Crystal; Symmetry; Theory; Remark; Maximum local moment m_max [μ_B]; Saturation magnetisation μ_0M_s [T]; Energy by which FM order is favored over the best competing order [meV per magnetic atom]
Pb₃CuGe₅O₁₄; C2/c; DFT (r2SCAN); the magnetic order is undecided; 0.68; 0.04; 0.0